DFT results

Calculations on CuMgInTe3 (C2221) (temperature: 300) with Boltzmann equation in PET-MAD, on a structure that the potential relaxed and DFT didn't yield a mean lattice thermal conductivity at 300 K by the Boltzmann equation in a learned potential of 7.89 W/(m K), a lattice thermal conductivity in its best direction at 300 K by the Boltzmann equation in a learned potential of 8.78 W/(m K), a lattice thermal conductivity in its worst direction at 300 K by the Boltzmann equation in a learned potential of 6.29 W/(m K), a ratio of the best direction's lattice thermal conductivity to the worst's at 300 K by the Boltzmann equation in a learned potential of 1.40, a mean lattice thermal conductivity with one isotope of each element at 300 K by the Boltzmann equation in a learned potential of 8.06 W/(m K) and a mean width of the phonons, as a share of their frequency, at 300 K by the Boltzmann equation in a learned potential of 1.34 %.
With r2SCAN+U, we obtain for monoclinic Mn₂HgCuO₆ (C2/m, no. 12) a volume of 12.9 Å³ per atom.
Calculations on Ti3Ag2 (I4/mmm) with DFT-r2SCAN yield a density of 6.96 g/cm³, an energy above competing phases of 46 meV/atom, a cohesive energy of 3.96 eV/atom and a states at Fermi level of 0.72 per eV per atom.
With HSE06+D3, we obtain for Sr2CdAs2 (Cmc21) a calculated band gap of 1.40 eV.
Calculations on hexagonal AlSe (P6₃/mmc, no. 194) (temperature: 600, carriers: electrons, doping: 19) with strained cells' stresses (r2SCAN+rVV10) yield a longitudinal modulus, as AMSET was given it of 56 GPa.
Calculations on tetragonal RuLaSi (P4/nmm, no. 129) with r2SCAN with the coupling to phonons yield a Sommerfeld coefficient γ in r2SCAN of 8.26 mJ/(mol K²).
With r2SCAN+U, we obtain for orthorhombic VZrKF₇ (Pnna, no. 52) a bulk modulus of 41 GPa.
Calculations on monoclinic Ga₂MgS₄ (C2/c, no. 15) with DFT-HSE06 yield a calculated band gap of 3.22 eV.
With DFT-r2SCAN, we obtain for Ni5Cu6 (C2/m) (remark: the magnetic order is undecided) a largest atomic moment of 0.48 μB, a magnetisation of 0.18 T, a size of the spin polarisation at Fermi level of 58 % and a lead of parallel spins over the best other order of 1 meV per magnetic atom.
Calculations on tetragonal Sn₂GaPtBa (I4mm, no. 107) with DFT-r2SCAN yield a net magnetic moment of 0.00 μB per atom.
With r2SCAN+rVV10, we obtain for the tetragonal ordered HgTe₀.₇₅S₀.₂₅ (1 1 0) surface (P4̄m2, no. 115) an ionization potential of 5.32 eV.
Calculations on monoclinic Y₄O₄S₃ (Cm, no. 8) with DFT-HSE06 yield a calculated least direct gap of 3.53 eV, a calculated band gap with spin-orbit coupling of 3.42 eV, a density of 4.59 g/cm³ and an energy above competing phases of 32 meV/atom.
Calculations on the tetragonal TiHfSb (1 1 0) surface (I4/mmm, no. 139) with DFT-r2SCAN yield a surface energy of 1.44 J/m².
Calculations on FeIrO4 (Cmmm) with r2SCAN+U yield a density of 8.14 g/cm³, an energy above competing phases of -7 meV/atom and a states at Fermi level of 0.10 per eV per atom.
Calculations on tetragonal Al₂TeSe₂ (I4₁md, no. 109) with r2SCAN with spin-orbit coupling yield a share of Rashba's pattern in the conduction edge's spins in r2SCAN of 88 %, a share of the conduction edge's spins on one axis in r2SCAN of 69 %, an overall share of the conduction edge's spins on one axis in r2SCAN of 46 % and a valley splitting of the valence edge in r2SCAN of 0.000 meV.
With DFT-r2SCAN, we obtain for monoclinic BaW₂O₁₂As₂ (P2₁/c, no. 14) a net magnetic moment of 0.00 μB per atom.